Simulation summary

Mg10TlAl (C2, monoclinic), with the lattice vectors of Mg10TlIn | DFT-PBE | density of states within about 0.4 eV of the Fermi level: 0.415 states/eV per atom